Calculated properties

We ran r²SCAN+rVV10 on one Co adatom on strained Au(111) (ε_xx = ε_yy = +1.5%) and found that its nearest-neighbor Au distance at the saddle point of the minimum-barrier hop is 2.45 Å, its height above the topmost atom of the clean surface at the saddle point of the lowest-barrier hop is 1.66 Å, its Bader charge at the saddle point for the most favorable hop is 0.50 e and its unsigned Hirshfeld spin moment of the adatom in the transition state for the easiest hop is 2.18 μB.